Simulation summary

At the r2SCAN+SOC level, GaIn2SeTe2 [P-3m1] ((11-20) biaxial strain, ε∥ = +3%, ε⊥ = 0) (remark: doubtful) shows a density of states within about 0.2 eV of the Fermi level of 0.426 states/eV per atom.
According to GGA-PBEsol, Ga2LaNi2 [I4/mmm] has a volume of 17.1 Å³ per atom.